Within r2SCAN+rVV10, a MgAg(100)/Cu2HgSiS4(110) stack is found to have a closest atomic contact across the interface of 2.54 Å and an interfacial dipole of -0.715 eV.
Within r2SCAN+rVV10, P4/mmm Ba2Nb5O9(001) on Imma Zn2SnO4(010) [spinel (110)] is found to have a closest atomic contact across the interface of 2.54 Å and an interfacial dipole of -2.33 eV.
Within r2SCAN+rVV10, a Cu(110)/LaCuOSe(101) stack is found to have a closest atomic contact across the interface of 1.98 Å and an interfacial dipole of 0.557 eV.
a LaP(100)/InP(100) stack was studied in r2SCAN+rVV10, where its closest atomic contact across the interface equals 2.15 Å and its interfacial dipole equals -2.59 eV.